Task: estimate the HISS result for an arsenic dangling bond with two Ga neighbours and one Al neighbour plus an added F atom, near an Al<sub>2</sub>O<sub>3</sub>/GaAs(001) (As-terminated) interface (depth 1.0 Å in GaAs from interface 2, between its lower As-terminated (001) face and Al<sub>2</sub>O<sub>3</sub>) (remark: one site in one model; a lower structure may be missing; the passivant also bonds to other atoms; the passivant doesn't stay bonded at the defect; includes a wider rearrangement of the stack; the defect moves or rebonds away from this site; the same calculation in HSE06 missed its lab check).
Answer: 0/-1 CTL relative to the GaAs VBM 0.17 eV